Simulation summary

PBEsol run on MgCu4Sn (F-43m), gallium atom occupying a magnesium lattice site, 1 out of 4 finished: density of states within about 0.4 eV of the Fermi level = 0.194 states/eV per atom
r2SCAN run on PtNiSi2 (Pmn2_1) finished: density of states within about 0.4 eV of the Fermi level = 0.275 states/eV per atom
PW91 run on Nb6AlIn (Pm-3) finished: density of states within about 0.4 eV of the Fermi level = 1.287 states/eV per atom
rSCAN run on NiCo2Si6 (P-3m1), neutral oxygen interstitial, 36-atom host supercell finished: density of states within about 0.4 eV of the Fermi level = 0.226 states/eV per atom